Computed values

r2SCAN run on TlFeBr3 (space group Pnma), (010) surface, 3.8-Å-thick slab finished: surface energy = 0.09 J/m2
PET-OMat-S (machine-learned potential) run on TaWV2S8 (space group P3m1), neutral S vacancy (site 4 of 8), 36-atom cell, from the pure elements (remark: doubtful: it includes the strain energy of another functional's geometry) finished: formation energy = 3.19 eV